Simulation summary

* In<sub>3</sub>N<sub>2</sub>Sb [P31m, no. 157], +1% uniaxial strain along [0001]: GGA-PBEsol electronic density of states near the Fermi level (within about 0.4 eV) 0.231 states/eV per atom, strain energy 0.697 meV atom⁻¹, uniaxial tensile stress (negative in compression) 1.089 GPa
* TaVB<sub>4</sub> [Pmma, no. 51]: GGA-PBEsol electronic density of states near the Fermi level (within about 0.4 eV) 0.395 states/eV per atom, G<sub>VRH</sub> 229.9 GPa, modulus of elasticity (Hill average) 551.6 GPa, VRH Poisson's ratio 0.200, polycrystalline longitudinal sound velocity 8.230 km/s, v<sub>t</sub> (polycrystal) 5.042 km/s
* UAu2Sn [R-3m]: LDA electronic density of states near the Fermi level (within about 0.4 eV) 1.882 states/eV per atom, largest single-site spin moment (m<sub>max</sub>) 1.960 μB
* La<sub>4</sub>Cu<sub>4</sub>As<sub>3</sub>P [Imm2, no. 44]: r²SCAN electronic density of states near the Fermi level (within about 0.4 eV) 0.584 states/eV per atom
* PtNi<sub>7</sub>B<sub>4</sub> [Cmm2, no. 35]: GGA-PBEsol electronic density of states near the Fermi level (within about 0.4 eV) 0.637 states/eV per atom, G<sub>VRH</sub> 91.55 GPa, modulus of elasticity (Hill average) 247.7 GPa, VRH Poisson's ratio 0.352, polycrystalline longitudinal sound velocity 6.339 km/s, v<sub>t</sub> (polycrystal) 3.025 km/s
* Nb2MoWPt2Al10 [Fmm2], at 7.5 GPa: GGA-PBEsol electronic density of states near the Fermi level (within about 0.4 eV) 0.428 states/eV per atom
* Fe<sub>4</sub>Co<sub>3</sub>MnB<sub>4</sub> [Amm2, no. 38]: r²SCAN electronic density of states near the Fermi level (within about 0.4 eV) 0.551 states/eV per atom, spin polarization ratio near the Fermi energy -49.74 %, largest single-site spin moment (m<sub>max</sub>) 3.040 μB
* FeCoMn [Pnma, no. 62], -1% uniaxial strain along [010]: HSE12s electronic density of states near the Fermi level (within about 0.4 eV) 0.587 states/eV per atom, strain energy 0.937 meV atom⁻¹, uniaxial tensile stress (negative in compression) -2.997 GPa
* Mg<sub>2</sub>Pt<sub>4</sub>AlGa<sub>3</sub> [C2/c, no. 15]: GGA-PBEsol electronic density of states near the Fermi level (within about 0.4 eV) 0.338 states/eV per atom, energy per atom referenced to the Fmm2 atomic arrangement -0.976 meV atom⁻¹
* HfV<sub>2</sub>N<sub>3</sub> [P2<sub>1</sub>/m, no. 11], on the lattice of HfTi2N3: GGA-PBEsol electronic density of states near the Fermi level (within about 0.4 eV) 0.561 states/eV per atom, G<sub>VRH</sub> 95.10 GPa, modulus of elasticity (Hill average) 249.4 GPa, VRH Poisson's ratio 0.311, polycrystalline longitudinal sound velocity 6.255 km/s, v<sub>t</sub> (polycrystal) 3.274 km/s
* InB<sub>7</sub>P<sub>6</sub>As<sub>2</sub> [P3m1, no. 156], +1.6% biaxial strain in the (0001) plane, other dimensions held: rMS-RPBEl electronic density of states near the Fermi level (within about 0.4 eV) 0.113 states/eV per atom
* Hf<sub>4</sub>NbS<sub>8</sub>Te<sub>2</sub> [P3m1, no. 156], +2% uniaxial strain along [11-20]: r2SCAN+SOC electronic density of states near the Fermi level (within about 0.4 eV) 0.292 states/eV per atom
* CuInSbSe<sub>4</sub> [Imma, no. 74], on the lattice of CuInSbS4: LDA+U electronic density of states near the Fermi level (within about 0.4 eV) 0.256 states/eV per atom
* In<sub>3</sub>Na<sub>2</sub>TiO<sub>6</sub> [C2/m, no. 12]: GGA-PBEsol electronic density of states near the Fermi level (within about 0.4 eV) 0.164 states/eV per atom
* Sc<sub>2</sub>Pd<sub>9</sub>Ga [P4/mmm, no. 123]: r²SCAN electronic density of states near the Fermi level (within about 0.4 eV) 0.612 states/eV per atom, G<sub>VRH</sub> 55.77 GPa, modulus of elasticity (Hill average) 150.3 GPa, elastic modulus C<sub>11</sub> 203.9 GPa, elastic modulus C<sub>12</sub> 142.2 GPa, elastic modulus C<sub>13</sub> 144.7 GPa
* Ti<sub>8</sub>AgAuGa<sub>6</sub> [I4/mmm, no. 139]: r²SCAN electronic density of states near the Fermi level (within about 0.4 eV) 0.754 states/eV per atom
* HgInGa<sub>4</sub>Se<sub>8</sub> [P-42m, no. 111]: BEEF-vdW electronic density of states near the Fermi level (within about 0.4 eV) 0.301 states/eV per atom
* MnFeCoNi [Pmm2, no. 25], on the lattice of MnFePtNi: MS2 electronic density of states near the Fermi level (within about 0.4 eV) 0.774 states/eV per atom, spin polarization ratio near the Fermi energy -9.04 %, largest single-site spin moment (m<sub>max</sub>) 3.536 μB
* Mo<sub>4</sub>Pd<sub>4</sub>AgAu<sub>3</sub> [C2, no. 5]: r²SCAN electronic density of states near the Fermi level (within about 0.4 eV) 0.750 states/eV per atom
* Sc<sub>3</sub>Li<sub>4</sub>Si<sub>4</sub> [Immm, no. 71], on the lattice of Sc3Cu4Si4: r²SCAN electronic density of states near the Fermi level (within about 0.4 eV) 0.228 states/eV per atom
* Mo<sub>3</sub>AlC<sub>2</sub> MAX phase: GGA-PBEsol electronic density of states near the Fermi level (within about 0.4 eV) 0.703 states/eV per atom, G<sub>VRH</sub> 113.0 GPa, modulus of elasticity (Hill average) 291.4 GPa, elastic modulus C<sub>11</sub> 374.1 GPa, elastic modulus C<sub>12</sub> 156.5 GPa, elastic modulus C<sub>13</sub> 159.7 GPa
* Ge<sub>10</sub>Sn<sub>3</sub>SiC<sub>2</sub> [Cm, no. 8]: r²SCAN electronic density of states near the Fermi level (within about 0.4 eV) 0.130 states/eV per atom
* VFeCu4 [Cmmm]: MGGAC (remark: doubtful) electronic density of states near the Fermi level (within about 0.4 eV) 0.547 states/eV per atom, largest single-site spin moment (m<sub>max</sub>) 2.444 μB
* HgInGa4S8 [P-42m], on the lattice of HgInGa4Se8: HSE electronic density of states near the Fermi level (within about 0.4 eV) 0.208 states/eV per atom